GGA-PBEsol run on SrPbO2 in Pmmn (remark: without LO-TO splitting) finished: maximum zone-center phonon frequency (no LO-TO splitting) = 602 1/cm
r²SCAN run on LuBiO3 in R3c finished: calculated Eg = 3.49 eV
r²SCAN run on V2MoIr in Fm-3m finished: formation energy from the elements = -0.40 eV per atom
GGA-PBEsol run on In2SnTeO8 in Cmmm, at 2 GPa finished: min. optical phonon freq. at Γ (imag. as negative) = 68.06 1/cm
GGA-PBEsol run on NaMoO2 in R-3m finished: D_calc = 6.129 g/cc, average distance from each atom to its closest neighbor = 2.163 angstrom, a-axis lattice constant = 2.824 angstrom, cell length c = 17.76 angstrom, mean distance between the molybdenum site and the 6 closest atoms = 2.122 angstrom [measured: a = 2.92, c = 17.12 Å (α-NaFeO2 type)]
HSE run on Cd4SnSe2Te3 in R3m finished: formation energy from the elements = -0.44 eV per atom
r²SCAN run on CuAu-I-type PtMn, -0.8% uniaxial strain along [001] finished: D_calc = 14.07 g/cc, average distance from each atom to its closest neighbor = 2.713 angstrom, d_min(Pt–first shell) = 2.713 angstrom, longest Pt bond length in the first coordination shell = 2.850 angstrom, ⟨ε⊥⟩ = 0.336 %
r²SCAN run on SnSi2 in I41/amd, on the lattice of GeSi2 finished: calculated Eg = 0.00 eV
rVV10 run on HfSn2S4Se2 in Cm finished: volume per atom = 24.8 A^3/atom
rigid-ion Morse (force field) run on Mg2ZnO3 in Cc, +2.4% biaxial strain in the (001) plane finished: volume per atom = 12.3 A^3/atom
HSE12s run on ScTi3 in Cmcm finished: DOS within ~0.2 eV of EF = 0.577 states/eV per atom
AK13 run on TiIrCdAl in F-43m finished: signed birefringence (nε − nω) = 0.000
GGA-PBEsol run on Ca2PtO4 in Cmmm finished: calculated Eg = 1.28 eV
LDA run on SnIn in C2/m, on the lattice of AgIn finished: DOS within ~0.2 eV of EF = 0.452 states/eV per atom, average electron speed at the Fermi level = 14.52 10⁵ m/s
r2SCAN+SOC run on KIn3Br4 in Cmmm (remark: doubtful) finished: reciprocal of the direction-averaged inverse hole effective mass = 0.294 m₀
r2SCAN+D3(BJ) run on AgInSnO4 in I-4 (remark: doubtful: it relaxed to a cell whose proportions differ from the given one's by over 8%) finished: volume per atom = 17.5 A^3/atom